Simulation summary

DFT (r2SCAN) run on Mo7Ti(3 1 2) slab (P4/mmm, No. 123) finished: work function = 3.96 eV
DFT (PBEsol) run on zinc-blende HgSe finished: net magnetic moment = 0.00 μB per atom
Meep, on r2SCAN run on Fe2Hf4In5 (Pbam, No. 55), gap: HSE06, wavelength: 365, period: 100, width: 30, height: 150 finished: wire-grid extinction ratio at 365 nm = 33.1 dB, wire-grid transmittance at 365 nm = 67 %
hybrid DFT (HSE06) run on Cu2HgS4Si (Pmn21, No. 31) finished: free path beyond which half of the heat is carried at 300 K by the Boltzmann equation in HSE06 = 109.8 nm, mean lattice thermal conductivity with one isotope of each element at 300 K by the Boltzmann equation in HSE06 = 1.81 W/(m K), share of the heat-carrying phonons' scattering that is by four-phonon collisions at 300 K by the Boltzmann equation in HSE06 = 22.2 %
r2SCAN, from the optical spectrum run on N8Ti7Zr (Fm-3m, No. 225) finished: plasma energy of the free electrons = 7.22 eV
r2SCAN, with independent particles run on NiSiSr (P-6m2, No. 187) finished: film's extinction coefficient k at 365 nm = 1.48, film's refractive index n at 365 nm = 1.43
DFT (r2SCAN) run on Hf3OZr (Cm, No. 8) finished: bulk modulus = 139 GPa
DFT (r2SCAN) run on CoPtSn4 (P4/mmm, No. 123) finished: shear modulus = 39 GPa, Young's modulus = 105 GPa
DFT (r2SCAN) run on RuTeSe (P213) finished: lattice thermal conductivity in its best direction at 300 K by the Boltzmann equation in r2SCAN = 15.02 W/(m K)
DFT (r2SCAN) run on Rb2STe (Pnma, No. 62) finished: net magnetic moment = 0.00 μB per atom
hybrid DFT (HSE06) run on Zn2AsI (I-42d) finished: scattering efficiency of the strongest Raman line above 50 cm⁻¹ in HSE06 = 1595.6 10⁻⁹ per cm and steradian, scattering efficiency of all the Raman lines above 50 cm⁻¹, longitudinal ones aside, in HSE06 = 4861.5 10⁻⁹ per cm and steradian, share of the strongest Raman line in the spectrum's area, in HSE06 = 33 %, highest vibration at Γ, without the longitudinal shift, in HSE06 = 292 cm⁻¹
strained cells' levels (r2SCAN, without spin-orbit coupling) run on AgBa2InO4 (P4/mmm, No. 123) finished: holes' deformation potential = 3.4 eV
r2SCAN with the coupling to phonons run on Sc2InS (P63/mmc), spin-orbit: if heavy finished: Sommerfeld coefficient γ in r2SCAN, with any correction for spin-orbit coupling = 6.61 mJ/(mol K²)
DFT (r2SCAN) run on DyGaO3 (Pnma, No. 62) finished: electronic permittivity = 4.21
r2SCAN+U run on Al2CrLi2O8Sb (Cm, No. 8) finished: volume = 9.6 Å³ per atom
r2SCAN+rVV10 run on KPPbS4 (Pnma, No. 62) finished: shear modulus = 7 GPa, Young's modulus = 19 GPa
DFT (r2SCAN) run on fluorite-type Al2Au(1 1 0) slab finished: work function = 4.63 eV
DFT (r2SCAN) run on Cu2S2SiTe2Zn(3 0 -1) slab (C2, No. 5) finished: surface energy = 0.42 J/m²
hybrid DFT (HSE06) run on Hf5K4O12 (P-3m1, No. 164) finished: calculated band gap = 4.79 eV
r2SCAN, at 300 K with vibrations run on Fe5Pd7 (P4/mmm, No. 123) finished: volume at 300 K with vibrations by r2SCAN = 14.12 Å³ per atom
r2SCAN, from the optical spectrum run on Ir5Sn7 (P-4n2, No. 118), wavelength: 633, thickness: 10 finished: plasma energy of the free electrons = 2.58 eV
DFT (r2SCAN) run on CaLaZn10 (Pmmm, No. 47) finished: phonon-limited resistivity at 300 K along the best direction in r2SCAN, with any correction for spin-orbit coupling = 13.62 μΩ cm
DFT (r2SCAN) run on Cd4HgO5 (I4/m, No. 87) finished: volume = 13.3 Å³ per atom
hybrid DFT (HSE06) run on CaH4O8P2 (P-1, No. 2) finished: calculated least direct gap = 7.91 eV
r2SCAN+rVV10 run on Cu3SiTe4 (I-42m) finished: shear modulus = 22 GPa, Young's modulus = 58 GPa
r2SCAN with the gap of HSE06, with independent particles run on GdSe2Tl (R-3m, No. 166) finished: film's extinction coefficient k at 365 nm = 0.54, film's refractive index n at 365 nm = 3.85
r2SCAN, with independent particles run on BZr2 (Cmcm, No. 63) finished: film's extinction coefficient k at 193 nm = 2.01, film's refractive index n at 193 nm = 1.45, thickness for an optical density of 3 at 193 nm = 54 nm
DFT (PBEsol) run on Ba11Bi14Cd8 (C2/m, No. 12) finished: density = 7.64 g/cm³, energy above competing phases = -1 meV/atom, states at Fermi level = 0.18 per eV per atom
DFT (r2SCAN) run on In2Ti2O7 (C2/m), (110) surface finished: surface energy = 1.09 J/m²
DFT (r2SCAN) run on O4Sc2Sr (Cmcm, No. 63) finished: lattice thermal conductivity in its best direction at 600 K by the Boltzmann equation in r2SCAN = 5.46 W/(m K)
hybrid DFT (HSE06) run on Li8O6Rh (R-3, No. 148) finished: calculated least direct gap = 1.75 eV, calculated band gap with spin-orbit coupling = 1.74 eV
DFT (r2SCAN) run on Ag2CdSSe3Si (Cm, No. 8) finished: formation energy = -0.47 eV per atom